With HSE06, we obtain for PdFeZr2Sb2 in I-42d a theoretical electronic band gap of 1.14 eV. Calculations on Na2Tl2CoF6 in C2/m with r2SCAN+U yield a theoretical electronic band gap of 2.40 eV. Calculations on SrK2F6 in P-1 with HSE06 yield a theoretical electronic band gap of 3.34 eV. With HSE06, we obtain for Th3CeO8 in Pm-3m a theoretical electronic band gap of 3.46 eV.